AsOF in Pna21, +3% uniaxial strain along [001] by PBEsol+D3(BJ) -> calculated energy gap 4.05 eV
CdI2-type nickel dioxide, uniaxially strained by -0.75% along [11̄00] by HSE06+D3(BJ) -> calculated energy gap 2.36 eV
B₄P₂AsSb in No. 115 by DFT-HSE06 -> calculated energy gap 1.38 eV
Mn₂CoAl in No. 216, shear strain of +3% between the [110] and [001] directions by DFT-HSE06 -> calculated energy gap 0.00 eV
Zr₂Ta₂CoIrSi₄ in No. 21 by DFT-HSE06 -> calculated energy gap 0.00 eV
MgLaCo₂P₂ in No. 164 by HSEsol -> calculated energy gap 0.00 eV
K2HfCl2I4 in C2/m, +2.4% uniaxial strain along [001], other dimensions held by GW (G0W0 from r2SCAN) -> calculated energy gap 4.41 eV
SrIn₅ in No. 191 by SOGGA11 -> calculated energy gap 0.00 eV